4H-SiC (P63mc), Al on Si's site next to Si on C's site, 4H polytype, charge 0, spin 1/2, on the quasi-cubic site of C and the quasi-cubic site of Si, about C3v symmetry, nucleus: C with 4 Si at 1.87 to 1.90 Å, 3.2 Å from the atom with the most spin, mean of 3 alike / HSE06 / A_iso(¹³C): 11.9 MHz / anisotropic ¹³C HFC A_aniso (A∥ = A_iso + 2A_aniso): 3.15 MHz / Voronoi spin population of the atom: 0.030 electrons / site-projected net spin of s character (PAW sphere): 0.002 electrons / spin-up minus spin-down p occupation in the atom's PAW sphere: 0.016 electrons
cubic diamond (carbon), (Mg_C + Be_C) complex, charge -1, spin 1/2, about Cs symmetry, nucleus: C with 3 C at 1.49 to 1.51 Å and 1 Mg at 1.94 Å, 2.83 Å from the atom with the most spin, mean of 2 alike / PBEsol on HSE06 geometries / A_iso(¹³C): 25.4 MHz / anisotropic ¹³C HFC A_aniso (A∥ = A_iso + 2A_aniso): 13.1 MHz / Voronoi spin population of the atom: 0.114 electrons